Calculated properties

With DFT-r2SCAN, we obtain for trigonal Ga₃₈AsN₃₇ (P3) a bulk modulus of 190 GPa. With DFT-r2SCAN, we obtain for monoclinic LiDyO₂ (P2₁/c) (remark: 4f moments left out) a net magnetic moment of 0.00 μB/atom. Calculations on LaTaC2 (Pnma) with DFT-r2SCAN yield a bulk modulus of 151 GPa. With r2SCAN+rVV10, we obtain for monoclinic zinc titanium nitride (ZnTiN₂) (P2₁) a net magnetic moment of 0.00 μB/atom. With a learned potential, on slabs that it relaxed and DFT didn't, we obtain for scheelite zirconium germanate a mean surface energy of the equilibrium shape, from slabs that a learned potential relaxed and DFT didn't of 1.67 J/m², a share of the equilibrium shape on its main form of face, from slabs that a learned potential relaxed and DFT didn't of 33 %, a flatness of the equilibrium shape, from slabs that a learned potential relaxed and DFT didn't of 1.34, an elongation of the equilibrium shape, from slabs that a learned potential relaxed and DFT didn't of 1 and a sphericity of the equilibrium shape, from slabs that a learned potential relaxed and DFT didn't of 0.95. With DFT-r2SCAN, we obtain for the (101̄1) surface plane of rhombohedral BaMo₆O₁₂ (R3̄) (remark: may be polar) a surface energy of 0.93 J/m2. With DFT-r2SCAN, we obtain for hexagonal BaAu₄Zn₆ (P6̄m2) a net magnetic moment of 0.00 μB/atom. Calculations on tetragonal CaCoSi (P4/nmm) with DFT-r2SCAN yield a formation energy of -0.48 eV/atom.